{"formula": "Ge(110), with one H on each top Ge atom", "case": "etch step (*Ge)(*GeH)2GeH + H(g) → Ge-H-Ge, with the radical bridging the two atoms whose bond has parted (H• breaking the Ge-Ge chain bond), 1.36 nm² cell", "xc": "r²SCAN+rVV10", "remark": "not checked against measurements", "E(product) − E(separated reactants) [eV]": -0.58}
{"formula": "amorphous GeSe", "case": "reaction Ge-Se + CH3OH → Ge-OCH3 + H-Se of one molecule with one Ge-Se bond, at one 2.58 Å bond picked as typical, with the attacked Ge bonded to 2 Se and 1 Ge, and the leaving Se to 3 Ge at angles of 92° and 93° to the bond", "xc": "PBE0-D3(BJ) on r²SCAN+rVV10 geometries", "remark": "the same calculation in r2SCAN+rVV10 missed its lab check on reaction energies; a learned potential made the glass; other bonds change too; includes a lasting rearrangement of the glass", "E(product) − E(empty glass) − E(free molecule) [eV]": 1.95}
{"formula": "CH2C(N)NC(a) → CH2CN(a) + CN(a), RuAl(110), Al/Ru termination", "xc": "optB88-vdW//rev-vdW-DF2", "remark": "not checked against measurements", "ΔE of reaction with adsorbates at infinite separation [eV]": -0.01}
{"formula": "H abstraction, Mo((CH3)3CN)2(N(CH3)2)2(ads) → Mo((CH3)3CN)2(CH3NCH2)(N(CH3)2)(ads) + H(ads), on Mo(110) with 24.0 B atoms/nm² preadsorbed", "case": "1.75 nm² cell", "xc": "r²SCAN+rVV10//rev-vdW-DF2", "remark": "this method puts whole depositions too far uphill; the search may have missed a lower arrangement of the layer; the products may have a lower form, or attract", "ΔE of reaction with adsorbates at infinite separation [eV]": 0.01}
{"formula": "surface decomposition of SiF2I* to SiFI* + F* on the Si termination of Mo5Si3(110)", "xc": "r²SCAN+rVV10//rev-vdW-DF2", "remark": "not checked against measurements", "ΔE of reaction with adsorbates at infinite separation [eV]": 0.06}
{"formula": "elementary step *HF → *F + *H on the Al-terminated (10-11) surface of Ni2Al3", "xc": "r²SCAN+rVV10//rev-vdW-DF2", "remark": "not checked against measurements", "ΔE of reaction with adsorbates at infinite separation [eV]": -2.26}
{"formula": "hydroxylated α-Al2O3(0001) slab bearing 15.3 bridge-bonded OH per nm²", "case": "etch step *Al + *OH + HF(g) + HF(g) → *Al-F + HF(g) + H2O(g) (HF turning OH into H2O, with a second HF as the proton's relay), 1.37 nm² cell", "xc": "r²SCAN+rVV10", "remark": "not checked against measurements; a surface atom is also pulled from its site", "energy change of reaction, separated reactants to products after desorption [eV]": 1.73, "ΔE_rxn (separated reactants → adsorbed products, before desorption) [eV]": -0.58}
{"formula": "*CH2CH2CO + *O → *CHCH2CO + *OH on Ir(100)", "xc": "rev-vdW-DF2", "remark": "not checked against measurements", "ΔE of reaction with adsorbates at infinite separation [eV]": -0.27}